BaMgPd2 (#166)
functional: DFT-LDA
average volume per atom: 23 Å³/atom

Ba2ZnSeO6 (#225), +1.2% biaxial strain in the (001) plane
functional: HSE06 hybrid DFT
average volume per atom: 13 Å³/atom

Ti3MoSi2 (P-3m1)
functional: PET-OMat-S (machine-learned potential)
average volume per atom: 15 Å³/atom

AgBrCl (P21/m)
functional: HSE06+D3(BJ)
average volume per atom: 25 Å³/atom